r2SCAN predicts that Al4Co4SiGe (space group No. 12) has an electronic density of states near the Fermi level (within about 0.4 eV) of 0.574 states/eV per atom, a maximum phonon frequency at Γ (simulation cell) of 400.0 1/cm and a ΔE_mix vs. P-3m1 Co2Al2Si and P-3m1 Co2Al2Ge of 1.482 meV atom⁻¹.
HSE06 predicts that PbAl4Co5 (space group No. 123) has a lowest q = 0 optical phonon frequency ν_opt (minus sign if imaginary) of -27.04 1/cm.